Computed values

Within SevenNet-0 (machine-learned potential), a substitutional Be impurity at the Ni site (14-fold site) in rhombohedral Ti3Ni4 (space group R-3, no. 148) (1 in 16) is found to have a substitution energy of 0.32 eV.

Within DFT-HSE06, Nb3MoCu2Al6 (space group P3m1) is found to have a computed band gap of 0.00 eV.